Simulation summary

Al(N(CH3)2)3 adsorbed on Al-terminated RuAl(100) precovered with 1.9 dmbd per nm² (1.61 nm² cell, dmbd: 2,3-dimethylbutadiene) was studied in optB88-vdW//rev-vdW-DF2 (remark: the same calculation in rev-vdW-DF2 missed its lab check on clean surfaces), where its energy of adsorption (negative = exothermic) equals -0.96 eV.
Within optB88-vdW//rev-vdW-DF2, Ir(Me-amd)(CO)2 adsorbed on Ir(111) precovered with 23.0 B per nm² (1.61 nm² cell, Me-amd: N,N'-dimethylacetamidinate) (remark: the same calculation in rev-vdW-DF2 missed its lab check on clean surfaces; the layer has a lower arrangement that the search missed; the search may have missed a lower arrangement of the layer) is found to have an energy of adsorption (negative = exothermic) of -3.19 eV.
Within RPBE//rev-vdW-DF2, Ti(N(CH3)2)4 adsorbed on Si-terminated C54-TiSi2(111) precovered with 5.5 I per nm² (1.82 nm² cell) (remark: the same calculation in rev-vdW-DF2 missed its lab check on clean surfaces) is found to have an energy of adsorption (negative = exothermic) of 0.88 eV.
Within r2SCAN+rVV10//rev-vdW-DF2, Rh(MeCp)(chd) adsorbed on Rh(111) precovered with 1.3 (MeCp) per nm² (1.57 nm² cell, chd: 1,3-cyclohexadiene) (remark: the same calculation in rev-vdW-DF2 missed its lab check on clean surfaces; the slab's lower magnetic state isn't used) is found to have an energy of adsorption (negative = exothermic) of -1.33 eV and a change in E_ads with respect to the pristine surface (positive = less strongly bound) of 0.40 eV.